When C on O's site next to a vacancy of O in HfO2 (Pca21) (charge -1, spin 1/2, on the O site with 3 Hf at a mean 2.10 Å and the O site with 4 Hf at a mean 2.18 Å, about C1 symmetry, nucleus: Hf with 5 O at 2.09 to 2.22 Å and 1 C at 2.10 Å, 3.91 Å from the atom with the most spin) is calculated with HSE06 (remark: hardly checked against measurements for such a metal; this charge is never the stable one; the electron may be partly the host's own; the orbital term is left out, and may be large; the isotropic part lacks core polarization), the ¹⁷⁷Hf A-tensor eigenvalue of smallest magnitude is 15.5 MHz, the ¹⁷⁷Hf HFC principal value Aii (second largest in magnitude) is 18.1 MHz and the ¹⁷⁷Hf HFC principal value Aii (greatest in magnitude) is 33.3 MHz.